rhombohedral LaAlO3 (R-3c), vacancy of O next to interstitial H
functional: HSE06
remark: the atom fills the vacancy
pairing energy (Fermi level in the middle of the gap, energy cost of separating the pair): 1.71 eV
pairing energy (Fermi level at the conduction band minimum, energy cost of separating the pair): 1.37 eV
pairing energy (neutral pair from neutral constituents, energy cost of separating the pair): 3.58 eV